Task: estimate the r2SCAN result for magnesium- and zirconium-codoped wurtzite GaN, with 16.7% and 16.7% of cation sites occupied, respectively (stress-free, one quasi-random Ga32Mg8Zr8N48 cell) (remark: not checked against measurements).
Answer: static permittivity perpendicular to c (at fixed strain) 10.77 and static permittivity along c (at fixed strain) 13.47

Q: What does r2SCAN+rVV10 give for Y-doped wurtzite Al<sub>0.67</sub>Sc<sub>0.33</sub>N with Y on 16.7% of cation sites ((0001) film at +2% biaxial strain, one quasi-random Al24Sc16Y8N48 cell) (remark: not checked against measurements)?
A: The static permittivity perpendicular to c (at fixed strain) is 11.02 and the static permittivity along c (at fixed strain) is 18.51.

Task: estimate the ωB97M-V//ωB97X-D3(BJ) result for the gas-phase dissociation Ir(C5Me5)(CO)⁻ → Ir(C5Me5)⁻ + CO (remark: not checked against measurements; far from the other functionals).
Answer: dissociation energy at 0 K 3.18 eV

Q: What does CCSD(T)//ωB97X-D3(BJ) give for e + W(CO)(N<sub>2</sub>) → CO + W(N<sub>2</sub>)+ + 2e (dissociative ionization, gas phase) (remark: not checked against measurements; a ground state's spin is unsure)?
A: The thermochemical threshold energy at 0 K is 8.21 eV.

Q: What does r2SCAN+rVV10//rev-vdW-DF2 give for CH2C(CH)CH2O adsorbed on Ru(10-15) (remark: the same calculation in rev-vdW-DF2 missed its lab check)?
A: The formation energy (against CH4(g), H2O(g) and H2(g)) is 3.13 eV.

Q: What does PBEsol give for an ordered substitutional alloy with B occupying 1/16 of the Si sites in Si in Fd-3m, no. 227 (neutral Si15B cell of symmetry F-43m, in shear on (111) along [11-2], other stresses relaxed)?
A: The true shear stress (at 21% shear strain) is 6.63 GPa, the true shear stress (at 22.8% shear strain) is 6.66 GPa, the true shear stress (at 23.6% shear strain) is 6.67 GPa, the true shear stress (at 24.5% shear strain) is 6.68 GPa, the true shear stress (at 28% shear strain) is 6.91 GPa and the true shear stress (at 31.5% shear strain) is 6.86 GPa.

Task: estimate the r2SCAN-D4/SMD//B3LYP-D4 result for H<sub>3</sub>O⁺-assisted HF attack on SiH<sub>2</sub>(NH<sub>2</sub>)–NHSiH<sub>3</sub> (molecular model of hydrogen-rich SiN_x or polysilazane) in water with cleavage of the Si–N bond (3 further explicit waters, etchant at 1 mol/L, its parts already together, associative path) (remark: this method missed its lab check; probably overstates the barrier, as another protonated group would leave first; ωB97M-V's Si-N barriers are far below those from measured etch rates).
Answer: Gibbs energy barrier at 25 °C (largest rise from the reactants or any minimum reached first) 21.9 kJ/mol and log10 of the Eyring rate per bond in s⁻¹ (25 °C, 1 mol/L of preassociated etchant) 9.0

Task: estimate the DD-PBE0 on r2SCAN geometries result for an added Ru atom in a-Ga<sub>2</sub>O<sub>3</sub> (mean over cells' lowest sites) (remark: not checked against measurements; a learned potential made the glass; an electronic state is unsure).
Answer: transition level above valence band (+3/+1) 3.44 eV